| formula | method | computed band gap [eV] | experiment |
|---|---|---|---|
| alpha-GaN | WC | 1.9 | band gap 3.39 eV (2H, 300 K) |